DFT results

When La<sub>9</sub>In<sub>2</sub>Al (space group P4/mmm) is calculated with DFT (r2SCAN), the mean atomic volume is 32 Å³/atom.